Crystal	Symmetry	Functional	Result
Rh2TaGe	Cmcm	r²SCAN	interband contribution to ε2 at 0.5 eV 29; interband contribution to ε2 at 0.75 eV 25; interband contribution to ε2 at 1 eV 23; interband contribution to ε2 at 1.25 eV 23; interband contribution to ε2 at 1.5 eV 20; interband contribution to ε2 at 2 eV 21
CaYGa3	Cmcm	r²SCAN	interband contribution to ε2 at 0.5 eV 30; interband contribution to ε2 at 0.75 eV 23; interband contribution to ε2 at 1 eV 22; interband contribution to ε2 at 1.25 eV 22; interband contribution to ε2 at 1.5 eV 21; interband contribution to ε2 at 2 eV 17
Sc2Mg2Ni3	R-3m	r²SCAN	interband contribution to ε2 at 3 eV 10; interband contribution to ε2 at 5 eV 8.0
LaYRu2Si4	Pm	r²SCAN	interband contribution to ε2 at 3 eV 14; interband contribution to ε2 at 5 eV 9.2
Y2Rh4Ga3	Cmce	r²SCAN	interband contribution to ε2 at 3 eV 13; interband contribution to ε2 at 5 eV 7.5
Ba2PtSn2	C2/m	r²SCAN	interband contribution to ε2 at 0.5 eV 30; interband contribution to ε2 at 0.75 eV 21; interband contribution to ε2 at 1 eV 16; interband contribution to ε2 at 1.25 eV 14; interband contribution to ε2 at 1.5 eV 14; interband contribution to ε2 at 2 eV 11
Y3ZnS2	Immm	r²SCAN	interband contribution to ε2 at 0.5 eV 26; interband contribution to ε2 at 0.75 eV 18; interband contribution to ε2 at 1 eV 16; interband contribution to ε2 at 1.25 eV 16; interband contribution to ε2 at 1.5 eV 14; interband contribution to ε2 at 2 eV 13
BaSbP	P2_1/m	r2SCAN+rVV10	interband contribution to ε2 at 0.5 eV 33; interband contribution to ε2 at 0.75 eV 17; interband contribution to ε2 at 1 eV 10; interband contribution to ε2 at 1.25 eV 11; interband contribution to ε2 at 1.5 eV 23; interband contribution to ε2 at 2 eV 11
Y6Ge2SbSe3	C2/m	r2SCAN+rVV10	interband contribution to ε2 at 0.5 eV 0.94; interband contribution to ε2 at 0.75 eV 0.83; interband contribution to ε2 at 1 eV 3.2; interband contribution to ε2 at 1.25 eV 7.5; interband contribution to ε2 at 1.5 eV 9.6; interband contribution to ε2 at 2 eV 9.5
Ba2Zn3Ge	Fmmm	r²SCAN	interband contribution to ε2 at 3 eV 8.2; interband contribution to ε2 at 5 eV 5.5
SrMgZnIn2	I-4m2	r²SCAN	interband contribution to ε2 at 0.5 eV 26; interband contribution to ε2 at 0.75 eV 18; interband contribution to ε2 at 1 eV 13; interband contribution to ε2 at 1.25 eV 13; interband contribution to ε2 at 1.5 eV 16; interband contribution to ε2 at 2 eV 23
K3Li2AlF9	P-3m1	r²SCAN	interband contribution to ε2 at 3 eV 0.00; interband contribution to ε2 at 5 eV 0.00
AuZn3	P63/mmc	r²SCAN	interband contribution to ε2 at 0.5 eV 28; interband contribution to ε2 at 0.75 eV 22; interband contribution to ε2 at 1 eV 17; interband contribution to ε2 at 1.25 eV 7.1; interband contribution to ε2 at 1.5 eV 3.8; interband contribution to ε2 at 2 eV 24
Mg2TiPd3	Cmmm	r²SCAN	interband contribution to ε2 at 0.5 eV 62; interband contribution to ε2 at 0.75 eV 39; interband contribution to ε2 at 1 eV 28; interband contribution to ε2 at 1.25 eV 20; interband contribution to ε2 at 1.5 eV 20; interband contribution to ε2 at 2 eV 17
Ca2AgSb2	C2/m	r2SCAN+rVV10	interband contribution to ε2 at 0.5 eV 19; interband contribution to ε2 at 0.75 eV 18; interband contribution to ε2 at 1 eV 18; interband contribution to ε2 at 1.25 eV 16; interband contribution to ε2 at 1.5 eV 15; interband contribution to ε2 at 2 eV 12
Ca4LaY3Se8	R-3m	r2SCAN+rVV10	interband contribution to ε2 at 3 eV 0.87; interband contribution to ε2 at 5 eV 5.7
ZrTiSnC	P6_3mc	r²SCAN	interband contribution to ε2 at 3 eV 15; interband contribution to ε2 at 5 eV 11
YMg4Au2	P4_2/mnm	r²SCAN	interband contribution to ε2 at 3 eV 8.2; interband contribution to ε2 at 5 eV 4.2
CaInGa	P6_3mc	r²SCAN	interband contribution to ε2 at 3 eV 16; interband contribution to ε2 at 5 eV 4.2
MgRu2Al3	P4/mmm	r²SCAN	interband contribution to ε2 at 0.5 eV 7.2; interband contribution to ε2 at 0.75 eV 8.0; interband contribution to ε2 at 1 eV 16; interband contribution to ε2 at 1.25 eV 15; interband contribution to ε2 at 1.5 eV 16; interband contribution to ε2 at 2 eV 19
Ni9SiSb2	P4/mmm	r²SCAN	interband contribution to ε2 at 3 eV 9.4; interband contribution to ε2 at 5 eV 8.4
Rb3Cu2F6	I4/mmm	r2SCAN+U	interband contribution to ε2 at 0.5 eV 0.00; interband contribution to ε2 at 0.75 eV 0.00; interband contribution to ε2 at 1 eV 0.00; interband contribution to ε2 at 1.25 eV 0.00; interband contribution to ε2 at 1.5 eV 0.02; interband contribution to ε2 at 2 eV 0.08
La2NiSi3	Fmmm	r²SCAN	interband contribution to ε2 at 3 eV 14; interband contribution to ε2 at 5 eV 9.5
CaRhPtAl5	Imm2	r²SCAN	interband contribution to ε2 at 3 eV 11; interband contribution to ε2 at 5 eV 6.5
Ca2MgIr4P3	P-4m2	r²SCAN	interband contribution to ε2 at 0.5 eV 34; interband contribution to ε2 at 0.75 eV 33; interband contribution to ε2 at 1 eV 32; interband contribution to ε2 at 1.25 eV 31; interband contribution to ε2 at 1.5 eV 23; interband contribution to ε2 at 2 eV 17
Sc5CSe4	I4/mmm	r²SCAN	interband contribution to ε2 at 3 eV 5.0; interband contribution to ε2 at 5 eV 7.8
NiRh4Zn2Sn	P4/mmm	r²SCAN	interband contribution to ε2 at 3 eV 13; interband contribution to ε2 at 5 eV 5.3
VWMo2	Fm-3m	r²SCAN	interband contribution to ε2 at 0.5 eV 27; interband contribution to ε2 at 0.75 eV 26; interband contribution to ε2 at 1 eV 37; interband contribution to ε2 at 1.25 eV 36; interband contribution to ε2 at 1.5 eV 33; interband contribution to ε2 at 2 eV 26
Zr6NiSn2H10	P-62c	r²SCAN	interband contribution to ε2 at 3 eV 14; interband contribution to ε2 at 5 eV 8.2
WFe2Ni	I-4m2	r²SCAN	interband contribution to ε2 at 3 eV 30; interband contribution to ε2 at 5 eV 11
Hf4TlInC2	P-6m2	r²SCAN	interband contribution to ε2 at 3 eV 12; interband contribution to ε2 at 5 eV 9.0
Y3Ni2Sn4	C2/m	r²SCAN	interband contribution to ε2 at 3 eV 15; interband contribution to ε2 at 5 eV 9.4